{"compound": "nitrogen on the oxygen site with added hydrogen near the interface of a-SiO₂ on a-InGaZnO₄", "system": "distance from interface 1 into the amorphous InGaZnO₄: 1.3 Å", "method": "r²SCAN", "remark": "one site in one model; the passivant doesn't stay bonded at the defect; this method missed its lab check", "d(O-H), q = +6 [Å]": 0.986, "harmonic O-H stretching-mode wavenumber (q = +6) [cm-1]": 3340, "anharmonic O-H stretch wavenumber, charge state +6 [cm-1]": 3041, "harmonic O–D stretching frequency, charge state +6 [cm-1]": 2431, "anharmonic fundamental O–²H stretch wavenumber, charge state +6 [cm-1]": 2275}
{"compound": "Ga dangling bond with three N back-bonds and added OH near the SiO₂ interface on the polar faces of Al₀.₂₅Ga₀.₇₅N", "system": "in Al₀.₂₅Ga₀.₇₅N, 0.5 Å from the metal-polar Al₀.₂₅Ga₀.₇₅N(0001)/SiO₂ interface (no. 1)", "method": "r²SCAN", "remark": "one site in one model; the passivant also bonds to other atoms; this method missed its lab check", "d(O-H), q = 0 [Å]": 0.967, "harmonic O-H stretching-mode wavenumber (q = 0) [cm-1]": 3744, "anharmonic O-H stretch wavenumber, charge state 0 [cm-1]": 3573, "harmonic O–D stretching frequency, charge state 0 [cm-1]": 2726, "anharmonic fundamental O–²H stretch wavenumber, charge state 0 [cm-1]": 2634}
{"compound": "substitutional P on the Si site with added H near the Si₄O₅N₂/Si(001) interface", "system": "located in Si, interface 1 at a distance of 1.0 Å", "method": "r²SCAN", "remark": "one site in one model; this method missed its lab check", "d(O-H), q = 0 [Å]": 0.980, "harmonic O-H stretching-mode wavenumber (q = 0) [cm-1]": 3351, "anharmonic O-H stretch wavenumber, charge state 0 [cm-1]": 3026, "harmonic O–D stretching frequency, charge state 0 [cm-1]": 2439, "anharmonic fundamental O–²H stretch wavenumber, charge state 0 [cm-1]": 2269}
{"compound": "C on O's site with added H near the interface of amorphous HfO2 on amorphous InGaZnO4", "system": "3.1 Å into the amorphous InGaZnO4 from interface 1", "method": "r²SCAN", "remark": "one site in one model; the passivant doesn't stay bonded at the defect; its depth differs with its charge; this method missed its lab check", "d(O-H), q = +7 [Å]": 0.968, "harmonic O-H stretching-mode wavenumber (q = +7) [cm-1]": 3705, "anharmonic O-H stretch wavenumber, charge state +7 [cm-1]": 3517, "harmonic O–D stretching frequency, charge state +7 [cm-1]": 2698, "anharmonic fundamental O–²H stretch wavenumber, charge state +7 [cm-1]": 2597}
{"compound": "a Ga dangling bond (backed by two As and one O) with added OH near the interface of Al2O3 on Ga-terminated GaAs(001)", "system": "0.7 Å into the GaAs from interface 1, the upper cation-terminated (001) face of GaAs against Al2O3", "method": "r²SCAN", "remark": "one site in one model; the passivant also bonds to other atoms; its depth differs with its charge; this method missed its lab check", "d(O-H), q = 0 [Å]": 0.971, "harmonic O-H stretching-mode wavenumber (q = 0) [cm-1]": 3612, "anharmonic O-H stretch wavenumber, charge state 0 [cm-1]": 3390, "harmonic O–D stretching frequency, charge state 0 [cm-1]": 2630, "anharmonic fundamental O–²H stretch wavenumber, charge state 0 [cm-1]": 2512}